{"formula": "In4AlAs4Sb", "sg": "R3m", "xc": "PET-MAD-S 1.6 (machine-learned potential)", "bulk modulus [GPa]": 54}
{"formula": "Ba2SiGeO6", "sg": "P21", "xc": "rigid-ion Morse (force field)", "bulk modulus [GPa]": 37}
{"formula": "Zr8Pd", "sg": "I4/mmm", "xc": "DFT-PBEsol", "bulk modulus [GPa]": 105}
{"formula": "La3Sn", "sg": "Pm-3m", "xc": "PET-OMAD-S (machine-learned potential)", "bulk modulus [GPa]": 47}
{"formula": "MgCd3SeTe3", "sg": "Pmm2", "xc": "DFT-PBEsol", "bulk modulus [GPa]": 42}
{"formula": "Zr3Ni", "sg": "P4/mmm", "xc": "EAM (force field)", "bulk modulus [GPa]": 108}
{"formula": "Y2GaSi2", "sg": "Immm", "xc": "DFT-HSE06", "bulk modulus [GPa]": 87}
{"formula": "Mg3Sc4Ti", "sg": "P4/mmm", "xc": "DFT-PBEsol", "bulk modulus [GPa]": 55}
{"formula": "BaCa2Zn", "sg": "P4/mmm", "xc": "DFT-HSE06", "bulk modulus [GPa]": 16}
{"formula": "ordered Al0.75Ga0.25", "sg": "Pm-3m", "xc": "DFT-r2SCAN", "bulk modulus [GPa]": 82}
{"formula": "LaNi3ZnAl", "sg": "P2/m", "xc": "MACE-MPA-0 (machine-learned potential)", "bulk modulus [GPa]": 102}
{"formula": "ScZrSnN", "sg": "P-6m2", "xc": "DFT-PBEsol", "bulk modulus [GPa]": 134}
{"formula": "HfZrNbN3", "sg": "P-6m2", "xc": "PET-MAD-S 1.6 (machine-learned potential)", "bulk modulus [GPa]": 238}
{"formula": "Ca2SbBr", "sg": "P4/mmm", "xc": "SOGGA", "bulk modulus [GPa]": 36}
{"formula": "Zr6Zn4InSn", "sg": "I4/mmm", "xc": "DFT-PBEsol", "bulk modulus [GPa]": 110}
{"formula": "NaLuTe2", "sg": "R-3m", "xc": "PET-OMAD-S+D3(BJ) (machine-learned potential)", "bulk modulus [GPa]": 36}
{"formula": "Ta2Ru3Al", "sg": "P4/mmm", "xc": "SevenNet-l3i5 (machine-learned potential)", "bulk modulus [GPa]": 253}
{"formula": "Al4BAs3Sb2", "sg": "Cm", "xc": "DFT-PBEsol", "bulk modulus [GPa]": 71}
{"formula": "CsRbBi2F8", "sg": "C2", "xc": "DFT-PBEsol", "bulk modulus [GPa]": 46}
{"formula": "ScAl2B2N5", "sg": "Imm2", "xc": "PET-OMat-S (machine-learned potential)", "bulk modulus [GPa]": 214}
{"formula": "Zr6GaAl", "sg": "P-6m2", "xc": "PET-OMat-S (machine-learned potential)", "bulk modulus [GPa]": 97}
{"formula": "Ga4C3", "sg": "R-3m", "xc": "DFT-PBEsol", "bulk modulus [GPa]": 148}
{"formula": "HgZn5S5Se", "sg": "P3m1", "xc": "DFT-PBEsol", "bulk modulus [GPa]": 72}
{"formula": "TaRh5", "sg": "P-62m", "xc": "PET-MAD-S 1.6 (machine-learned potential)", "bulk modulus [GPa]": 249}
{"formula": "YCu2Sn", "sg": "Fm-3m", "xc": "PET-OMAD-S (machine-learned potential)", "bulk modulus [GPa]": 93}
{"formula": "ordered Sc0.8In0.2N", "sg": "I4/m", "xc": "DFT-PBEsol", "bulk modulus [GPa]": 205}
{"formula": "CaMgAgY", "sg": "F-43m", "xc": "PET-OMat-S (machine-learned potential)", "bulk modulus [GPa]": 39}
{"formula": "CaMgTl2Br5Cl", "sg": "P1", "xc": "DFT-PBEsol", "bulk modulus [GPa]": 20}
{"formula": "ZnPtAs", "sg": "F-43m", "xc": "DFT-PBEsol", "bulk modulus [GPa]": 135}
{"formula": "V2Nb2MoWP6", "sg": "R3", "xc": "DFT-PBEsol", "bulk modulus [GPa]": 209}
{"formula": "MgSiO3", "sg": "P21/m", "xc": "rVV10", "bulk modulus [GPa]": 73, "measured": "MgSiO3 (ilmenite): bulk modulus 212 GPa (isothermal)"}
{"formula": "Cu3BiSe4", "sg": "I-42m", "xc": "SevenNet-0 (machine-learned potential)", "bulk modulus [GPa]": 53}